With r2SCAN+rVV10, we obtain for single-layer zirconium trisulfide in contact with palladium(110) (remark: the sheet didn't stay whole) a vacuum level shift on adding the 2D layer of 0.165 eV.

With r2SCAN+rVV10, we obtain for Hg<sub>2</sub>Sb<sub>3</sub>I (C2/c) a principal EFG component V<sub>zz</sub> at the Hg site of -52.5 ×10²¹ V/m², a mercury electric field gradient (EFG) asymmetry parameter of 0.17, a magnitude of the Hg quadrupole coupling constant of 492 MHz and a highest NQR transition frequency for Hg of 247 MHz.

With r2SCAN, we obtain for the 197Au Mössbauer spectrum of Ca11Au4Sn9 (Cmmm) a Mössbauer quadrupole splitting of gold of 2.41 mm/s, a principal EFG component V<sub>zz</sub> at the Au site of 21.8 ×10²¹ V/m² and a gold electric field gradient (EFG) asymmetry parameter of 0.51.

With r2SCAN+rVV10, we obtain for Pt2Bi3 (R-3c) a principal EFG component V<sub>zz</sub> at the Pt site of 0.74 ×10²¹ V/m² and a platinum electric field gradient (EFG) asymmetry parameter of 0.00.

With HSE06+SOC, we obtain for electrons in Cu3VSe4 (P-43m) an absolute Seebeck coefficient S(T = 300 K) at doping level N = 1e+18 cm⁻³ of -681 uV/K, an absolute Seebeck coefficient S(T = 300 K) at doping level N = 1e+19 cm⁻³ of -483 uV/K, an absolute Seebeck coefficient S(T = 300 K) at doping level N = 1e+20 cm⁻³ of -288 uV/K and an absolute Seebeck coefficient S(T = 300 K) at doping level N = 1e+21 cm⁻³ of -123 uV/K.

Calculations on BaAu<sub>2</sub>(SO<sub>4</sub>)<sub>4</sub> (C2/m) with r2SCAN yield a root-mean-square displacement of Ba along one axis at 298 K of 0.122 Å, a root-mean-square displacement of Au along one axis at 298 K of 0.118 Å, a root-mean-square displacement of S along one axis at 298 K of 0.126 Å and a root-mean-square displacement of O along one axis at 298 K of 0.150 Å.

Calculations on amorphous Sb25As12Se51S12 with r2SCAN yield a static relative permittivity of 17.709.

With r2SCAN, we obtain for the Mg-Rh-Pt compound Mg<sub>2</sub>RhPt<sub>5</sub> (Pbam) a magnesium electric field gradient (EFG) asymmetry parameter of 0.13.

With HSE06+SOC, we obtain for GeIr<sub>2</sub>Se<sub>5</sub> (P2/m) an intrinsic conductivity normalised by the relaxation time τ at 600 K of 2.8e-05 ×10¹⁸ per Ω m s.

With r2SCAN with HSE06 band edges, we obtain for interstitial In (In<sub>i</sub>) in calcium indium oxide CaIn<sub>2</sub>O<sub>4</sub> (Fd-3m) (under the most favorable growth conditions for the defect) an energy of defect formation with the Fermi level at the gap centre of -0.18 eV.

Calculations on F incorporated on the O sublattice (FO) in KNaLaNbO<sub>5</sub> (P4/nmm) (Wyckoff site 8j, x = 0.02, y = 0.02, z = 0.68, optimal growth conditions for forming the defect) with r2SCAN with HSE06 band edges (remark: further charges may be stable) yield a defect formation energy ΔH<sub>D</sub>,q (q = 0, E<sub>F</sub> = E<sub>V</sub>) of 0.81 eV.

With r2SCAN, we obtain for the strontium platinum tin silicide SrPtSnSi<sub>2</sub> (I4mm) a silicon electric field gradient (EFG) asymmetry parameter of 0.08.